Nb2Co2GaSb (space group I-42d), (110) face, 4.1 Å film | r2SCAN+rVV10 | work function: 4.26 eV
MnAl2 (space group Fddd), (010) face, 5.9 Å film | LDA | work function: 4.69 eV
ScNb2Si2 (space group P4/mbm), (100) face, 13.7 Å film | HSE06 | work function: 3.80 eV
Nb4W3 (space group R-3m), (0001) face, 6.5 Å film | r2SCAN | work function: 4.10 eV
ZrAuGa (space group P6_3mc), (11-20) face, 4.4 Å film | HSE03 | work function: 4.46 eV
InGa4Al (space group C2/m), (110) face, 11.8 Å film | HSE06 | work function: 4.35 eV
VNbO4 (space group C2/m), (110) face, 7.3 Å film | PBEsol | work function: 4.38 eV
ordered Hf0.5Ti0.5Ni (space group P2_1/m), (100) face, 4.7 Å film | r2SCAN+rVV10 | work function: 4.03 eV
HfPdIn (space group P-62m), (10-10) face, 6.6 Å film | HSE06 | work function: 4.21 eV
cobalt digermanide (CoGe2) (space group I4/mcm), (101) face, 3.8 Å film | BLYP | work function: 4.16 eV
BaCaAu2 (space group Fm-3m), (110) surface, 5.3 Å film | MS0 (remark: doubtful) | work function: 2.11 eV
PtCu3 (space group I4/mmm), (100) face, 5.6 Å film | PBEsol | work function: 5.06 eV
Ba2Pt4InSn (space group P-3m1), (10-10) face, 4.0 Å film | r2SCAN | work function: 2.47 eV
Sc5Ru4Ga (space group P4/mmm), (101) face, 9.4 Å film | r2SCAN+rVV10 | work function: 3.70 eV
AgInBi (space group Immm), (001) surface, 5.9 Å film | PBEsol (remark: doubtful) | work function: 4.17 eV
PdNi4, (100) thin film, about 7 Å thick ({211} on the underlying cubic axes), with Pt for the outermost Ni | PBEsol+SOC | work function: 5.36 eV
NbSe5 (space group Cmcm), nanosheet, 3 layers | rVV10 (remark: doubtful) | work function: 4.52 eV
Nb3WSe8 (space group Cm), nanosheet, 2 layers | HSE06+D3(BJ) | work function: 5.67 eV
ordered TiIn0.8Ga0.2 (space group P4/mmm), (110) face, 4.1 Å film | PBEsol | work function: 4.18 eV
ZrNbSe4, point defect Bi_Zr in a sheet, 1 in 6 | PBEsol | work function: 5.28 eV
La2PtGa (space group P2_1/m), (010) face, 13.0 Å film | LDA | work function: 3.34 eV
Sc2FeSi2 (space group C2/m), (010) surface, 3.9 Å film | HISS | work function: 3.72 eV
NbMoN (space group P4/nmm), (110) face, 8.7 Å film | r2SCAN | work function: 3.84 eV
ZrTaSi, (001) thin film, about 7 Å thick (on the ordered crystal's own axes) | HSE06 | work function: 3.08 eV